According to mBEEF, Al4GeN6Zn (Cm, No. 8) has a calculated widest gap near the Fermi level of 3.470 eV and a calculated gap between filled and empty levels of 3.470 eV.

At the r²SCAN level, In_Al in AlN (P4_2/mnm, No. 136) (1 out of 32) shows a calculated widest gap near the Fermi level of 4.165 eV and a calculated gap between filled and empty levels of 4.165 eV. In experiments on undoped AlN (wurtzite, P63mc), the band gap is 6.2 eV (300 K, direct).

At the HSE06 level, Al_Fe (site 1 of 2) in Cs7F15Fe4 (P2_1/c, No. 14) (1 out of 8) (remark: doubtful) shows a calculated widest gap near the Fermi level of 1.949 eV.

At the HSE06 level, SnGeSi12 (R3m) shows a calculated widest gap near the Fermi level of 0.401 eV and a calculated gap between filled and empty levels of 0.401 eV.